Computed values

Formula & Space group & System & Method & Remark & Result \\
\hline
ordered WS$_{1.5}$Se$_{0.5}$ & Cm, #8 & isolated sheet, 2L & PBEsol & doubtful & EA 3.6 eV \\
ordered Hf$_{0.5}$Ti$_{0.5}$W$_2$ & F$\bar{4}$3m, #216 & neutral Hf on the W site, 24-atom supercell & r²SCAN & - & DOS within ~0.4 eV of E$_F$ 0.509 states/eV per atom \\
CoPtNi & Imm2, #44 & - & PET-OMat-S (machine-learned potential) & - & compression modulus 172 GPa \\
ordered PbSe$_{0.5}$Te$_{0.5}$ & R$\bar{3}$m, #166 & neutral interstitial O atom, 28-atom simulation cell, with respect to the elemental phases & LDA & doubtful: it includes the strain energy of another functional's geometry & formation enthalpy -1.0 eV \\
Nb3S3TeSe2 & - & sheet & PBEsol & doubtful: the average over energy may be far from the value at the Fermi level itself, and can even change the other way & DOS within ~0.4 eV of E$_F$ 0.714 states/eV per atom \\
Ga$_4$Al$_2$P$_3$As$_3$ & P3m1, #156 & neutral P on the Al site (next to 4 P), 36-atom simulation cell, with respect to the elemental phases & LDA & - & formation enthalpy 2.8 eV \\
Sn$_2$Pb$_3$Ge$_5$ & C2, #5 & - & WC & - & DOS within ~0.4 eV of E$_F$ 0.130 states/eV per atom \\
PbCl2-type BaCl$_2$(001) surface & - & 18.7 Å thick film & PBE0@PBE & - & EA 0.8 eV \\
RuIrSi$_2$ & P4/mmm, #123 & - & r²SCAN & - & ΔH$_f$ -0.4 eV per atom \\
BiSbSe$_2$Te & Cm, #8 & Cl dopant on a Se site (site 1 of 4), sublattice concentration 1/12 & r²SCAN & doubtful: it includes the strain energy of another functional's geometry & substitution energy E$_{sub}$ -0.1 eV \\
ordered Ge$_{0.125}$Si$_{0.875}$ & R3, #146 & Sb dopant on a Ge site, sublattice concentration 1/4 & PBEsol & - & lattice constant a 9.448 Å; cell length c 5.753 Å; doped-site bond distance d$_{avg}$, averaged over the 4 nearest neighbours 2.608 Å; atomic volume change ΔΩ/Ω$_0$ 1.294 % \\
willemite-II Si3N4 & I-43d & neutral N vacancy, 28-atom cell, N-rich & PET-OMat-S+D3(BJ) (machine-learned potential) & - & formation enthalpy 4.8 eV \\
WMo$_2$N$_3$(11$\bar{2}$0) surface & P$\bar{6}$m2, #187 & 7.1 Å thick film & PBEsol & - & mean nearest-neighbour (NN) spacing 2.096 Å; film thickness measured between the outermost atomic centers 5.562 Å; shortest interatomic distance 2.044 Å \\
LaSe & Immm, #71 & - & PBE & - & density ρ 6.366 g/cm3; mean nearest-neighbour (NN) spacing 3.051 Å; mean interatomic distance between selenium and its 6 nearest neighbouring atoms 3.052 Å \\
CuAgAl$_2$S$_4$ & I$\bar{4}$, #82 & - & PET-OMat-S (machine-learned potential) & - & compression modulus 73 GPa \\
SnSi$_5$Ge$_6$ & Pm, #6 & - & r²SCAN & - & calculated largest energy gap near the Fermi level 0.544 eV; calculated energy separation between the highest filled and lowest empty states 0.544 eV \\